Simulation summary

formula; symmetry; case; theory; remark; result
ZnAuSc₂; P4/mmm; -; MACE-MPA-0 (machine-learned potential); -; volume 19 Å³/atom
SnHfO₄; I-4m2; -; DFT-r2SCAN; -; volume 14 Å³/atom
GaNiV; I4mm; -; MACE-MPA-0 (machine-learned potential); -; formation energy -0.3 eV/atom
CaAlAsO; P63mc; -; DFT-r2SCAN; -; hole mass (harmonic mean over directions) 0.347 m_e
GaZnHfMg; Pmmm; -; PET-OMat-S (machine-learned potential); -; volume 18 Å³/atom
N₂SeS₂O₂; C2/c; 2 GPa; PET-OMat-S+D3(BJ) (machine-learned potential); -; volume 15 Å³/atom
GaRu₃Sc₂; Cmmm; -; PET-MAD-S 1.6 (machine-learned potential); without LO-TO splitting; highest zone-center phonon frequency 273 cm-1
ZnCuRu; P4/nmm; -; PET-MAD-S 1.6 (machine-learned potential); -; bulk modulus 154 GPa
V6PtGa; Pm-3; -; DFT-PBEsol; -; volume 13 Å³/atom
Ag₂CuPt; P4mm; -; DFT-HSE06; -; "density of states within about 0.2 eV of the Fermi level 0.257 states/eV per atom; mean Fermi velocity 11.04 10⁵ m/s"
MoSSe; Cm; +2.25% biaxial strain parallel to (100); CHGNet 0.3.0+D3(BJ) (machine-learned potential); -; lowest optical phonon at the zone centre (negative if imaginary) 97.39 cm⁻¹
MgRbCl₃; Pm-3m; +1% biaxial strain parallel to (110); DFT-r2SCAN; -; "energy relative to the unstrained cell 1.123 meV/atom; mean in-plane stress, positive in tension 0.704 GPa"
ZnY₃Mg₂; P-3m1; -; DFT-HSE06; without LO-TO splitting; highest zone-center phonon frequency 236 cm-1
MgScInGa; Pmmm; -; HSE12s; -; bulk modulus 67 GPa
Mg2PbS3; P-3m1; -; rMGGAC; -; hole mass (harmonic mean over directions) 0.469 m_e
Ga4NP2Sb; P3m1; -; HISS; -; "density of states within about 0.2 eV of the Fermi level 0.070 states/eV per atom; shear modulus (Hill average) 43.10 GPa; Young's modulus (Hill average) 111.8 GPa; elastic constant C11 139.4 GPa; elastic constant C12 75.81 GPa; elastic constant C13 47.62 GPa"